Calculated properties

With r2SCAN+rVV10, we obtain for orthorhombic Pca2₁ Hf$_{0.5}$Zr$_{0.5}$O$_2$ ((101)-oriented film at -2% biaxial strain, single Hf$_{16}$Zr$_{16}$O$_{64}$ special quasirandom structure) an average dynamical charge of Hf, Born (transverse) of 5.25 e, an average dynamical charge of Zr, Born (transverse) of 5.33 e and an average dynamical charge of O, Born (transverse) of -2.64 e.
Calculations on tetragonal (P42/nmc) Hf0.5Zr0.5O2 with uncompensated vacancies on 3.12% of the O sites (stress-free, one quasi-random Hf16Zr16O62 cell) with r2SCAN+rVV10 yield an average dynamical charge of Hf, Born (transverse) of 5.40 e, an average dynamical charge of Zr, Born (transverse) of 5.13 e and an average dynamical charge of O, Born (transverse) of -2.72 e.
Calculations on sub-stoichiometric tetragonal HfO$_2$ (P42/nmc) with 3.12% uncompensated vacancies on O sites (epitaxially matched to polar-phase (001) at 0% in-plane biaxial strain, oriented to minimize its own energy, Hf$_{32}$O$_{62}$ cell) with r2SCAN+rVV10 yield an average dynamical charge of Hf, Born (transverse) of 5.17 e and an average dynamical charge of O, Born (transverse) of -2.67 e.
Calculations on orthorhombic Pca2₁ HfO$_2$ ((101) layer biaxially strained by -1%) with r2SCAN+rVV10 yield an average dynamical charge of Hf, Born (transverse) of 5.20 e and an average dynamical charge of O, Born (transverse) of -2.60 e.
With r2SCAN+rVV10, we obtain for N-doped tetragonal (P42/nmc) HfO$_2$ with N on 3.12% of anion sites and charge-compensating O vacancies on 1.56% of O sites (epitaxially matched to polar-phase (111) at 0% in-plane biaxial strain, oriented to minimize its own energy, Hf$_{32}$O$_{61}$N$_2$ cell) (remark: the tetragonal cell is distorted, and is tetragonal only on average) an average dynamical charge of Hf, Born (transverse) of 5.21 e, an average dynamical charge of O, Born (transverse) of -2.63 e and an average dynamical charge of N, Born (transverse) of -3.19 e.
Calculations on tetragonal (P42/nmc) Hf0.5Zr0.5O2 with uncompensated vacancies on 1.56% of the O sites (clamped to the polar phase's (111) plane at +2% biaxial strain, in its own lowest orientation, one quasi-random Hf16Zr16O63 cell) with r2SCAN+rVV10 (remark: the tetragonal cell is distorted, and is tetragonal only on average) yield an average dynamical charge of Hf, Born (transverse) of 5.28 e, an average dynamical charge of Zr, Born (transverse) of 5.19 e and an average dynamical charge of O, Born (transverse) of -2.66 e.
With r2SCAN+rVV10, we obtain for N-substituted m-phase Hf$_{0.5}$Zr$_{0.5}$O$_2$ (P21/c) with an anion-site N fraction of 3.12% and a compensating O-vacancy fraction of 1.56% (zero stress, one Hf$_{16}$Zr$_{16}$O$_{61}$N$_2$ special quasirandom structure (SQS)) an average dynamical charge of Hf, Born (transverse) of 5.13 e, an average dynamical charge of Zr, Born (transverse) of 5.23 e, an average dynamical charge of O, Born (transverse) of -2.61 e and an average dynamical charge of N, Born (transverse) of -3.12 e.
Calculations on sub-stoichiometric tetragonal HfO$_2$ (P42/nmc) with 1.56% uncompensated vacancies on O sites (epitaxially matched to polar-phase (001) at -2% in-plane biaxial strain, oriented to minimize its own energy, Hf$_{32}$O$_{63}$ cell) with r2SCAN+rVV10 yield an average dynamical charge of Hf, Born (transverse) of 5.23 e and an average dynamical charge of O, Born (transverse) of -2.66 e.